Computed values

PBEsol run on Ruddlesden-Popper Ba2S4Zr, -0.5% equibiaxial strain in (001) finished: strain energy per atom = 0.635 meV/atom, half-trace of the in-plane stress tensor (compression negative) = -0.703 GPa
PBEsol run on tetragonal OZn (#136), ε_[100] = -1.5%, uniaxial finished: strain energy per atom = 0.577 meV/atom, uniaxial stress σ (positive in tension) = -0.996 GPa
PET-MAD-S 1.6 (machine-learned potential) run on SeZn, -1.5% equibiaxial strain in (001) finished: strain energy per atom = 2.611 meV/atom, half-trace of the in-plane stress tensor (compression negative) = -1.260 GPa
MS2 run on wurtzite GaAs (P63mc), +3% biaxial strain in the (0001) plane, other dimensions held finished: strain energy per atom = 22.36 meV/atom, half-trace of the in-plane stress tensor (compression negative) = 4.839 GPa